Li3PTeSe3 (No. 8), -0.75% biaxial strain parallel to (100)
functional: DFT (PBEsol)
atomic volume: 23.5 Å^3/atom

intermetallic NbW (No. 65)
functional: vdW-DF-cx
electronic DOS in a window of about ±0.2 eV centered on the Fermi energy: 0.617 states/eV per atom
Fermi velocity averaged over the Fermi surface: 7.592 10⁵ m/s
Drude plasma energy ħω_p averaged over directions: 8.143 eV
orientationally averaged ρλ figure of merit: 6.732 10⁻¹⁶ Ω m²

SrCaSn (F-43m)
functional: HSE06 hybrid DFT
conduction-band effective mass: 0.43 m0

GaAlBaB2O7 (No. 146), uniaxial ε_[11-20] = +2.4%, ε⊥ = 0
functional: HSE06+BSE
electron–hole binding energy of the lowest direct excitonic state: 1.348 eV
lowest optically allowed excitonic transition energy: 4.680 eV
index of refraction n at a wavelength of 589 nm accounting for electron-hole attraction: 1.668

BaCN2 (No. 166)
functional: HSE06 hybrid DFT
density ρ: 3.607 g/cm3
avg. NN distance rNN: 1.625 Å
a: 4.297 Å
unit-cell parameter c: 15.32 Å
mean Ba-site bond distance (CN = 6): 2.812 Å
lab value: BaCN2 (orthorhombic, Pn21a or Pnma): density 3.11 g/cm³ (single crystal, X-ray density, X-ray diffraction)

Zn3Cd3Se5Te (No. 156)
functional: Stillinger-Weber (force field)
compression modulus: 60 GPa

NaLaOSe (No. 129), cell parameters taken from LaAgOSe
functional: DFT (PBEsol)
calculated electronic band gap: 2.84 eV

TiSc2SiC (No. 123), cell parameters taken from Sc2TiGaC
functional: HSE06 hybrid DFT
remark: without LO-TO splitting
highest phonon wavenumber at q = 0 (without LO–TO splitting): 618 1/cm

ZrPd3B (zirconium palladium boride) (No. 221)
functional: DFT-LDA
electronic DOS in a window of about ±0.2 eV centered on the Fermi energy: 0.933 states/eV per atom
stiffness matrix element C11: 320.4 GPa
stiffness matrix element C12: 146.0 GPa
stiffness matrix element C44: -15.49 GPa

RbHg4P2Bi (No. 166)
functional: PET-MAD-S 1.6 (machine-learned potential)
enthalpy of formation: -0.04 eV per atom

GaAuSTe (No. 9)
functional: DFT (PBEsol)
density ρ: 7.176 g/cm3
avg. NN distance rNN: 2.384 Å
a: 9.017 Å
b-axis lattice constant: 8.813 Å
unit-cell parameter c: 6.670 Å
cell angle beta (conventional cell): 131.9 deg

intermetallic IrRhZnGa (No. 216)
functional: DFT (PBEsol)
ΘD (elastic): 384.5 K

Pb2Sn2CGe3 (No. 25)
functional: DFT (PBEsol)
remark: without LO-TO splitting
highest phonon wavenumber at q = 0 (without LO–TO splitting): 392 1/cm

Cd2Si2AsN3 (No. 5)
functional: DFT (PBEsol)
remark: doubtful: the cell and its end members may not have kept one structure
ΔH_mix relative to CdSiAs2 (I-42d) and CdSiN2 (I-42d): 124.6 meV/atom

CsBr (cesium bromide) (No. 194), relaxed from P63/mmc
functional: r2SCAN meta-GGA
compression modulus: 12 GPa
lab value: CsBr (Pm-3m): bulk modulus 15.8 GPa (single crystal, 286 K, from single-crystal elastic constants)

Na2ZnSiTe4 (I-4)
functional: HSE06 hybrid DFT
atomic volume: 33.2 Å^3/atom